Simulation summary

Within rVV10, an ultrathin sheet of ordered W0.5Mo0.5Te2 (#59) (2L) is found to have a mean nearest-neighbor separation of 2.765 angstrom, a separation of the outermost nuclei along the surface normal of 10.78 angstrom and an average interlayer distance d of 7.125 angstrom.
The (111) surface of HfRh3 (Pm-3m) (11.2 Å film) was studied in DFT (r2SCAN), where its mean nearest-neighbor separation equals 2.709 angstrom, its z_max − z_min of the slab's atomic positions equals 8.936 angstrom and its minimum nearest-neighbour distance equals 2.670 angstrom.
The (010) face of MgZn2S3 (magnesium zinc sulfide) (#8) (t_film = 11.5 Å) was studied in DFT (LDA), where its mean nearest-neighbor separation equals 2.282 angstrom, its z_max − z_min of the slab's atomic positions equals 9.865 angstrom and its minimum nearest-neighbour distance equals 2.218 angstrom.
The (001) face of intermetallic CaBi2 (#63) (t_film = 11.3 Å) was studied in DFT (PBEsol), where its mean nearest-neighbor separation equals 3.202 angstrom, its z_max − z_min of the slab's atomic positions equals 9.210 angstrom and its minimum nearest-neighbour distance equals 3.019 angstrom.
A sheet of TeCrO6 (Pm) (1 layer) was studied in PBE+D3(BJ), where its mean nearest-neighbor separation equals 1.725 angstrom, its separation of the outermost nuclei along the surface normal equals 4.210 angstrom, its a-axis length equals 3.858 angstrom and its b equals 6.128 angstrom.
The (11-20) face of ordered Sn0.8Ge0.2Se0.2Te0.8 (#160) (t_film = 6.5 Å) was studied in DFT (PBEsol), where its mean nearest-neighbor separation equals 2.775 angstrom, its z_max − z_min of the slab's atomic positions equals 4.324 angstrom and its minimum nearest-neighbour distance equals 2.560 angstrom.
The (11-20) face of TiTaCN (#160) (t_film = 9.2 Å) was studied in DFT (PBEsol), where its mean nearest-neighbor separation equals 2.084 angstrom, its z_max − z_min of the slab's atomic positions equals 7.741 angstrom and its minimum nearest-neighbour distance equals 1.995 angstrom.
The (100) surface of TaWMo (Fmm2) (4.7 Å film) was studied in DFT (LDA), where its mean nearest-neighbor separation equals 2.518 angstrom, its z_max − z_min of the slab's atomic positions equals 2.981 angstrom and its minimum nearest-neighbour distance equals 2.471 angstrom.
The (100) face of WRuO4 (tungsten ruthenium oxide) (#65) (t_film = 6.8 Å) was studied in DFT (PBEsol), where its mean nearest-neighbor separation equals 1.886 angstrom, its z_max − z_min of the slab's atomic positions equals 6.659 angstrom and its minimum nearest-neighbour distance equals 1.778 angstrom.
Within DFT (PBE), the (110) face of intermetallic PbLi2Sn (#225) (t_film = 7.4 Å) is found to have a mean nearest-neighbor separation of 2.996 angstrom, a z_max − z_min of the slab's atomic positions of 5.271 angstrom and a minimum nearest-neighbour distance of 2.965 angstrom.
Within DFT (PBEsol), the (10-10) face of indium mononitride (t_film = 12.3 Å) is found to have a mean nearest-neighbor separation of 2.108 angstrom, a z_max − z_min of the slab's atomic positions of 10.23 angstrom and a minimum nearest-neighbour distance of 2.039 angstrom.
The (11-20) surface of FeNiSi4 (R-3m) (5.7 Å film) was studied in DFT (PBE) (remark: doubtful), where its mean nearest-neighbor separation equals 2.309 angstrom, its z_max − z_min of the slab's atomic positions equals 3.916 angstrom and its minimum nearest-neighbour distance equals 2.279 angstrom.